Calculations on BaSr$_2$TiSn$_2$O$_9$ in P$\bar{3}$m1 with rigid-ion Morse (force field) yield a volume per atom of 13 Å^3/atom.
With DFT (PBEsol), we obtain for the (001) facet of AuAl in Pnma (12.5 Å thick film) a γ$_{surf}$ of 1.4 J/m².
With DFT (PBEsol), we obtain for a N-on-O substitution (N$_{\mathrm{O}}$) (site 3 of 3) in SiO$_2$ in Ima2 (12.5% N doping) a lattice constant a of 10.07 angstrom, a cell parameter along the b axis of 8.541 angstrom, a lattice parameter c of 5.115 angstrom, a mean distance between the dopant and its 2 nearest neighbours of 1.701 angstrom and a relative variation of the volume per atom of 1.579 %.
With DFT (PBEsol), we obtain for a neutral P self-interstitial (P$_{\mathrm{i}}$) in WP in P$\bar{6}$m2 (36-site supercell) a density of states within about 0.4 eV of the Fermi energy of 0.409 states/eV per atom.